reaction MoH2Cp2* → MoH2(cyclo[CCHCHCHCH])(Cp)* + H* on Mo(321) precovered with 6.6 CO per nm², cell cross-section 1.67 nm^2
functional: harmonic transition-state theory on optB88-vdW//rev-vdW-DF2
remark: the same calculation in rev-vdW-DF2 missed its lab check on clean surfaces' barriers; the barrier may be too low, as DFT didn't follow the whole path; DFT didn't follow the whole path; may be too fast, as any rise to the separated fragments isn't counted
base-10 logarithm of the reaction probability per incident gas molecule at 300 °C, if not blocked by the layer: 0.0